{"compound": "4H-silicon carbide", "system": "substitutional Al impurity at the C site, at the h site of C, total magnetic moment 1 μ_B for q = 0 and 0 μ_B for q = -1, metastable configuration for q = -1", "method": "HSE06 + one-dimensional multiphonon theory", "remark": "the same atoms are lower as another defect; from an extrapolated curve; other routes probably dominate; such values missed their lab check badly, and real capture can be far faster", "direct multiphonon-emission cross section for valence-band hole capture at 300 K, q = -1 [cm²]": 6.1e-22, "direct multiphonon-emission cross section for valence-band hole capture at 150 K, q = -1 [cm²]": 6.1e-22, "direct multiphonon-emission cross section for valence-band hole capture at 450 K, q = -1 [cm²]": 1.3e-21, "direct multiphonon rate coefficient for hole capture at T = 300 K into the defect with initial charge q = -1 [cm³/s]": 5.6e-15, "apparent activation energy E_σ for hole capture at charge -1, from the cross-section near 300 K [eV]": 0.03}
{"compound": "wurtzite gallium nitride", "system": "Ta in an interstitial position, M_tot = 0 μ_B at q = +5, M_tot = 1 μ_B at q = +4", "method": "HSE06 + one-dimensional multiphonon theory", "remark": "the same atoms are lower as another defect; an unsure charge correction; other routes probably dominate; the repulsion is overstated; such values missed their lab check badly, and real capture can be far faster", "direct multiphonon-emission cross section for valence-band hole capture at 300 K, q = +4 [cm²]": 7.4e-24, "direct multiphonon-emission cross section for valence-band hole capture at 450 K, q = +4 [cm²]": 6.9e-23, "direct multiphonon rate coefficient for hole capture at T = 300 K into the defect with initial charge q = +4 [cm³/s]": 7.4e-17, "apparent activation energy E_σ for hole capture at charge +4, from the cross-section near 300 K [eV]": 0.16}
{"compound": "monoclinic hafnium oxide", "space_group": "No. 14", "system": "pair made of a substitutional F impurity at the O site and a substitutional Ba impurity at the Hf site, O site, CN = 3 (Hf), d_avg = 2.08 Å, M = 1 μB (q = +2), 0 μB (q = +1)", "method": "HSE06 + one-dimensional multiphonon theory", "remark": "the host also self-traps holes; from an extrapolated curve; such values missed their lab check badly, and real capture can be far faster", "direct multiphonon-emission cross section for valence-band hole capture at 300 K, q = +1 [cm²]": 9.4e-18, "direct multiphonon-emission cross section for valence-band hole capture at 150 K, q = +1 [cm²]": 4e-19, "direct multiphonon-emission cross section for valence-band hole capture at 450 K, q = +1 [cm²]": 4.3e-17, "direct multiphonon rate coefficient for hole capture at T = 300 K into the defect with initial charge q = +1 [cm³/s]": 6.2e-11, "apparent activation energy E_σ for hole capture at charge +1, from the cross-section near 300 K [eV]": 0.11}
{"compound": "ordered Hf0.5Zr0.5O2", "space_group": "No. 7", "system": "pair made of H in an interstitial position and a substitutional C impurity at the O site, 1Hf+2Zr-coordinated O site (mean 2.11 Å), net spin polarization 0 μB in the +1 charge state and 1 μB in the 0 charge state", "method": "HSE06 + one-dimensional multiphonon theory", "remark": "a lower electronic state was found; one charge is never the lowest (negative U); the carrier changes its orbital on the way; one vibration describes it poorly; from an extrapolated curve; near or past the s-wave limit, so it only shows fast capture; such values missed their lab check badly, and real capture can be far faster", "direct NMP electron capture cross section, 300 K, charge state +1 [cm²]": 1.2e-14, "direct NMP electron capture cross section, 150 K, charge state +1 [cm²]": 8.9e-15, "direct NMP electron capture cross section, 450 K, charge state +1 [cm²]": 1.8e-14, "direct multiphonon rate coefficient for electron capture at T = 300 K into the defect with initial charge q = +1 [cm³/s]": 1.1e-07, "activation energy of the electron capture cross-section near 300 K, charge state +1 [eV]": 0.03}